Simulation summary

## iron-doped tetragonal ZrO<sub>2</sub> (space group P42/nmc) with Fe on 12.5% of its cation sites and compensating vacancies on 3.12% of its O sites, no applied stress, one SQS realization with cell contents Zr<sub>28</sub>Fe<sub>4</sub>O<sub>62</sub>
DFT-LDA results
remark: the same calculation in r2SCAN+rVV10 missed its lab check; the tetragonal cell is distorted, and is tetragonal only on average
energy relative to the polar orthorhombic Pca2_1 phase: -40.1 meV per formula unit